DFT results

| Formula | Symmetry | System | Method | Remark | Result |
|---|---|---|---|---|---|
| otherwise clean silicon (001) surface with (2×1) terraces separated by rebonded SB steps | - | reaction Cl* + H* → HCl(g) (recombinative desorption) at two neighbouring rebonded atoms at a step's foot (Ge-Cl and Ge-H), periodic surface cell, 4.73 nm² | RPBE//r2SCAN+rVV10 | not checked against measurements; a structure isn't fully relaxed; the steps were kept buckled, though a level form with spins is lower in some methods | reaction energy (to the separated products) 1.47 eV |
| gas-phase dissociative ionization e⁻ + Ir(MeCp) → Ir + MeCp⁺ + 2 e⁻ | - | - | PBE0-D3(BJ)//ωB97X-D3(BJ) | not checked against measurements; includes a large, rough spin-orbit shift; a ground state's spin is unsure | thermochemical threshold energy at 0 K 10.75 eV |
| gas-phase dissociative electron attachment e⁻ + YCp3 → YCp2⁻ + Cp | - | - | ωB97M-V//ωB97X-D3(BJ) | not checked against measurements; spin-contaminated | thermochemical threshold energy at 0 K 3.86 eV |
| Cl at the Σ13 (320)[001] symmetric tilt grain boundary in fcc Cu | - | one solute atom per 0.69 nm² | DFT (r2SCAN) | this method missed its lab check | segregation energy from a substitutional site in bulk Cu (negative if bound) (most stable site) -1.00 eV |
| amorphous TiO$_2$ with 4.1×10¹⁴ OH/cm² | - | full inhibitor layer of butanethiol (bound by BuSH + OH* → C4H9S* + H2O), in-plane cell area 1.46 nm², areal density of 2.7 molecules/nm² | optB88-vdW//r2SCAN+rVV10 | r2SCAN+rVV10 missed its lab check on layers' densities and losses; one patch of a glass that a learned potential made; the full layer is unfavourable at 200 °C and 100 Pa | mean reaction energy per molecule -0.11 eV; reaction energy of putting back the most weakly held molecule 0.03 eV |
| gaseous Ru(CO)3 | - | name: tricarbonylruthenium | ωB97X-D3(BJ) | - | shortest Ru-C distance (center to ligand) 1.806 Å; longest Ru-C distance (center to ligand) 1.925 Å; smallest C-Ru-C angle 88 degrees; largest C-Ru-C angle 147 degrees |
| Ir(111), with a quarter layer of O in fcc hollows (2×2) | - | intact adsorbed EtSH, coverage 0.98 per nm² | r2SCAN on r2SCAN+rVV10 geometries | - | work function with the adsorbate 4.60 eV |
| the reaction Co(CH3N(CH2)CH2CH2N(CH3)CH3)* → Co* + CH3N(CH2)CH2CH2N(CH3)CH3* on Al/Co-terminated CoAl(110) | - | - | rev-vdW-DF2 | the program warned about an electronic state; DFT didn't follow the whole path; the saddle is mainly another motion than the bond's breaking | Co-N distance in the transition state (breaking bond) 3.58 Å; magnitude of the transition state's imaginary frequency (rigid slab) 14 cm-1; net Bader charge on the adsorbate in the transition state -0.76 e; zero-point correction to the forward barrier -0.02 eV |
| rock-salt ScSb | Fm-3m | r2SCAN structure | LAK | without dispersion, so weakly bound layers or chains may lie too far apart | mean Fermi velocity 7.18 ×10⁵ m/s |
| reaction CHC* + O* → C2* + OH* on the Rh(211) surface | - | - | RPBE//rev-vdW-DF2 | not checked against measurements | reaction energy (each species adsorbed separately) 0.34 eV |
| single N-for-O substitution in an amorphous oxide with cation composition In:Ga:Zn = 2:3:1 | - | at an O position whose bonds measured 1.86 and 2.06 Å to Ga and 2.20 and 2.23 Å to In before the defect was created | HISS | a learned potential made the glass; not checked against measurements, and a related check on crystals missed; a single hole may be bound too weakly; one site in one model | transition level below conduction band (+1/0) 1.55 eV; transition level below conduction band (0/-1) 1.74 eV; transition level above valence band (+1/0) 2.23 eV; transition level above valence band (0/-1) 2.04 eV |
| Si–Cl bond scission by OH⁻(aq) in the SiH$_2$(SiH$_3$)–Cl cluster representing a halogen-etched Si surface | - | microsolvated by 3 additional H2O, c(etchant) = 1 mol/L, direct path without an adduct | DLPNO-CCSD(T)/CBS//B3LYP-D4 plus ωB97M-V/SMD solvation | this method missed its lab check; the change with temperature is unreliable; rough, as its top isn't a saddle | log10 of the Eyring rate per bond in s⁻¹ (80 °C, 1 mol/L of etchant) 6.9 |
| an isolated pair of neutral Mn and W atoms | - | lowest electronic state found, relative to the separate atoms | scalar-relativistic ωB97M-V | not checked against measurements; lacks spin-orbit coupling, which matters here | interaction energy (1.6 Å apart) 3.705 eV; interaction energy (1.8 Å apart) 0.871 eV; interaction energy (2 Å apart) -0.243 eV |
| MeCHO adsorbed on amorphous SiO2 with 2.1 OSiMe3 and 2.1 OH per nm² | - | coverage 0.69 per nm², reacted: C3H7O (with CH3 from the surface, on Si) | r2SCAN+rVV10 | not checked against measurements; one small patch, and a learned potential made the glass; the surface is metastable, as it has a lower form; other products may be lower | reactive adsorption energy from the gas (negative if exothermic) -1.87 eV |
| polar Pca2₁ phase of HfO$_2$ with 12.5 cat.% Er and compensating vacancies on 3.12% of O sites | - | no applied stress, one SQS realization with cell contents Hf$_{28}$Er$_4$O$_{62}$ | r2SCAN+rVV10 | - | mean Bader charge of Er 2.21 e; mean Bader charge of Hf 2.72 e; mean Bader charge of O -1.37 e |
| ScAl$_7$N$_8$ | Cm, monoclinic | $\mathrm{Co_{Al}}$, ordered alloy, Wyckoff position 2a, coordinated by 4 N at an average distance of 1.91 Å | DD-RSH-CAM | this method missed its lab check on levels | zero phonon line (electron capture at charge 0) 3.63 eV; relaxation energy (electron capture at charge 0) 0.79 eV; mean phonon energy (electron capture at charge 0) 85 meV; lower bound on the Huang Rhys factor (electron capture at charge 0) 9.4; classical barrier to nonradiative capture (electron capture at charge 0) 2.52 eV; emission peak if radiative (electron capture at charge 0) 2.83 eV |
| elementary step SiH$_4$* → SiH$_3$* + H* on Si-covered Mo(110) with 10.7 preadsorbed Si atoms per nm² | - | cell cross-section 1.12 nm^2 | optB88-vdW//rev-vdW-DF2 | not checked against measurements | reaction energy (each species adsorbed separately) -0.93 eV |
| Ca-doped zincblende Al$_{0.67}$Sc$_{0.33}$N (6.25% cation substitution) with charge-compensating vacancies on 2.08% of the N sites | - | no applied stress, one SQS realization with cell contents Al$_{29}$Sc$_{16}$Ca$_3$N$_{47}$ | DFT (r2SCAN) | the same calculation in HSE06 missed its lab check | calculated band gap (counting any defect levels) 1.75 eV |
| m-HfO$_2$ | - | $\mathrm{V_{O}}$–$\mathrm{In_{Hf}}$, charge +2, spin 1/2, on the O site with 3 Hf at a mean 2.08 Å, about C1 symmetry, nucleus: In with 6 O at 2.09 to 2.22 Å, part of the defect, 2.2 Å from the atom with the most spin | hybrid DFT (HSE06) | - | net spin on the atom (in its Voronoi cell) -0.004 electrons; net s spin on the atom (in its PAW sphere) -0.005 electrons; net p spin on the atom (in its PAW sphere) -0.005 electrons; net d spin on the atom (in its PAW sphere) 0.003 electrons |
| transition state of the gas-phase silylation Al(CH3CH(CH3)O)(CH3)2 + Si2H6 → Al(SiH3)(CH3)2 + SiH3OCH(CH3)2 | - | along the singlet reaction coordinate | ωB97X-D3(BJ) | - | Si-O distance (forming bond) 1.81 Å; Si-O Mayer bond order (forming bond) 0.64 |
| a free-standing (001) film of 8 cation layers cut from polar orthorhombic (Pca21) Hf0.5Zr0.5O2 | - | polar axis c, Hf and Zr in alternate planes, 1×2 cell, with 1 × (O²⁻ added on the positive face and O²⁻ taken off on the negative face) per 53 Å² cell | r2SCAN+rVV10 | not checked against measurements; the k-mesh can miss a band edge | electron affinity (from the bulk band edge, polarization's positive face) 2.91 eV; electron affinity (from the bulk band edge, polarization's negative face) 3.32 eV |
| V | Im-3m | - | TASK | not checked against measurements | Fermi surface area summed over both spins 85.5 Å⁻²; mean Fermi velocity 5.09 ×10⁵ m/s; density of states at the Fermi level 1.55 states/(eV atom) |
| gas-phase reaction BBr → B + Br | - | - | PBE0-D3(BJ) | not checked against measurements | bond dissociation enthalpy at 298 K 427.7 kJ/mol; reaction entropy at 298 K and 1 bar 104 J/(mol K) |
| the gas-phase ion-pair formation e⁻ + Zn(OiPr) → Zn⁺ + OiPr⁻ + e⁻ | - | - | r2SCAN-D4//ωB97X-D3(BJ) | not checked against measurements | thermochemical threshold energy at 0 K 9.11 eV |
| bare Si(100) in the p(2×2) buckled-dimer reconstruction | - | N atom (bonded to 2 C and Si, and to Si of the surface) of intact adsorbed SiH3(NMe2), adsorption density 0.85 nm⁻² | PBEsol ΔSCF on r2SCAN+rVV10 geometries | its lab check passed, but had no case like this; at best metastable, as a reacted form is lower | core-level N 1s binding energy (from the vacuum level of the adsorbate-free surface, calibrated to one measured line) 405.17 eV |
| reaction [Ga(H$_2$O)$_6$]³⁺ + C$_5$H$_5$N ⇌ [Ga(C$_5$H$_5$N)(H$_2$O)$_5$]³⁺ + H$_2$O in aqueous solution | - | ligand, in any protonation state: pyridine | DLPNO-CCSD(T)/CBS//B3LYP-D4 plus ωB97M-V/SMD solvation with no outer waters | the same calculation in ωB97M-V/SMD missed its lab check; the method's mean absolute error on like measurements is 9.5 log units | log10 of the binding constant at 25 °C 3.8 |
| BN | F$\bar{4}$3m, cubic | substitutional Ga on the B site at the (111) intrinsic stacking fault, defect charge of 0 | HSE06 on r2SCAN geometries | not checked against measurements | segregation energy (on the site nearest the fault plane, negative if bound) -0.306 eV |
| gaseous TiOI2 | - | name: diiodooxotitanium | ωB97M-V//ωB97X-D3(BJ) | not checked against measurements; unsure, as CCSD(T) disagrees; probably a little low, as the bonds to iodine come out too short | anion vertical detachment energy 3.22 eV |
| alpha-Al$_2$O$_3$ | - | $\mathrm{Ta_{Al}}$, net charge +2 per defect, number density 1 x 10^20/cm^3, scattering by free charge carriers excluded | HSE06 (partly with r2SCAN force constants) + T-matrix and Boltzmann transport | the same calculation in r2SCAN missed its lab check on dopants that give free carriers; the defect's scattering is probably a little low | mean phonon-defect scattering rate from the force-constant change alone (2 THz) 0.47 ns⁻¹; mean phonon-defect scattering rate from the force-constant change alone (3 THz) 2.6 ns⁻¹; mean phonon-defect scattering rate from the force-constant change alone (4 THz) 9.9 ns⁻¹; mean phonon-defect scattering rate from the force-constant change alone (6 THz) 110 ns⁻¹; mean phonon-defect scattering rate from the force-constant change alone (8 THz) 150 ns⁻¹; mean phonon-defect scattering rate from the force-constant change alone (12 THz) 170 ns⁻¹ |
| surface reaction Al(CH$_3$)$_2$F_ads → Al(CH$_3$)F_ads + CH$_3$_ads at the Al/Rh-terminated (110) surface of RhAl | - | - | r2SCAN+rVV10//rev-vdW-DF2 | this method puts whole depositions too far uphill | reaction energy (each species adsorbed separately) -0.15 eV |
| tetragonal perovskite BaTiO$_3$ | - | $\mathrm{N_{O}}$, Wyckoff position 2c, coordinated by 2 Ti at an average distance of 1.99 Å | hybrid DFT (HSE06) | the perfect host is probably unstable at 0 K | distance from the N atom to its nearest neighbour, O (charge +2) 1.34 Å; displacement of the N atom from the lattice site (charge +2) 0.21 Å; distance from the N atom to its nearest neighbour, Ti (charge -1) 1.86 Å; displacement of the N atom from the lattice site (charge -1) 0.03 Å |
| a-InGaO (In:Ga = 1:5) | - | O atom (bonded to 3 Ga; 3.13 Å from the defect) at interstitial H (charge +1; as a hydroxyl; nearest metals Ga at 2.3 Å, Ga at 2.4 Å, Ga at 2.5 Å, In at 3.1 Å and In at 3.2 Å) | DFT (r2SCAN) | not checked against measurements; a learned potential made the glass; without the cell's charged background, about 0.2 eV higher per unit of positive charge; with the core hole its sign may differ | initial-state O 1s binding-energy shift (relative to its element's mean in the defect-free film) 0.35 eV; initial-state O 1s binding-energy shift (relative to the same atom without the defect) 0.02 eV |